DFT results

compound	space group	functional	powder SHG coefficient [pm/V]	max. d_SHG (all polarizations parallel) [pm/V]	nonlinear optical Miller delta δM [pm/V]
CuGaSnSe4	I-4	r²SCAN	89.1	122	0.162